Formula & Symmetry & System & Method & Cell volume per atom [A^3/atom] \\
\hline
InGaN2 & Pmc21 & - & PBEsol & 13 \\
ordered Ta$_{0.2}$Nb$_{0.8}$N & Amm2, No. 38 & -0.8% biaxial strain parallel to (001) & PET-MAD-S 1.6 (machine-learned potential) & 11 \\
KLaCd$_{2}$O$_{4}$ & P4/mmm, No. 123 & - & SevenNet-0 (machine-learned potential) & 17 \\
Ge3Si & P3m1 & +1.2% biaxial strain in the (0001) plane & GFN1-xTB (tight binding) & 24 \\
SrPbHfTiO6 & Pmm2 & -1.2% uniaxial strain along [100] & PET-MAD-S 1.6 (machine-learned potential) & 13 \\
C$_{5}$SnN$_{8}$ & I-4, No. 82 & external pressure of 9 GPa & PBEsol & 8 \\
Sr$_{3}$TiRuO$_{7}$ & I4mm, No. 107 & - & SevenNet-0 (machine-learned potential) & 13 \\
In$_{2}$Ga$_{2}$SeTe$_{3}$ & Pmm2, No. 25 & external pressure of 1.5 GPa & MACE-MPA-0 (machine-learned potential) & 27 \\